r2SCAN predicts that phosphorus replacing arsenic at the gallium core of the Lomer edge dislocation in gallium monoarsenide (GaAs) (space group F$\bar{4}$3m) (Burgers vector 1/2⟨110⟩, line along ⟨110⟩, glide plane (001), core structure: 5/7 ring, one defect per 16.0 Å of line) (remark: the crystal between the cell's cores is strongly sheared) has a nearest-neighbor distance of P at the dislocation core, charge state 0 of 2.31 Å, a net atomic charge of P at the dislocation core from Löwdin population analysis, charge state 0 of -0.06 e, a distance from the dislocation core center to the most stable site, q = 0 of 5.8 Å and an excess Voronoi volume of its most stable site in the clean dislocation core, for charge state 0 of -7.2 %.

r2SCAN gives P on Si's site at the Si core of the Lomer edge dislocation in SiC (space group F-43m) (Burgers vector 1/2⟨110⟩, line along ⟨110⟩, glide plane (001), core structure: 5/7 ring, one defect per 12.3 Å of line) (remark: the crystal between the cell's cores is strongly sheared) a nearest-neighbor distance of P in bulk, q = +1 of 1.82 Å and a net charge on the phosphorus atom from Löwdin population analysis, for the bulk defect with total charge +1 of 1.29 e.

r2SCAN predicts that P on Sb's site at the Sb core of the 90° Shockley partial in GaSb (space group F-43m) (Burgers vector 1/6⟨112⟩, line along ⟨110⟩, glide plane (111), core structure: glide set, with the double-period reconstruction, one defect per 17.3 Å of line) has a nearest-neighbor distance of P in bulk, q = 0 of 2.43 Å, a net charge on the phosphorus atom from Löwdin population analysis, for the bulk defect with total charge 0 of -0.05 e and a relaxation volume Ω$_{rel}$ in the bulk for charge state 0 of -19.8 Å^3.